Calculated properties

In4Ta2O11 (P-1) / DFT (PBEsol) / me*: 0.33 m0
MgRbCsH₄ (No. 63) / PET-OMat-S (machine-learned potential) / ΔEf: -0.24 eV per atom
Cu₂NiCo₃ (No. 99), -0.5% (001) biaxial strain / DFT (PBEsol) / density of states N(E) averaged over approximately EF ± 0.2 eV: 0.984 states/eV per atom / spin polarization P close to the Fermi level: -66.16 % / largest on-site spin moment: 1.606 μ_B / total energy per atom referenced to zero strain: 0.364 meV atom⁻¹ / mean in-plane stress (negative in compression): -1.135 GPa
InTe, ultrathin sheet / DFT-LDA / ionization potential: 5.66 eV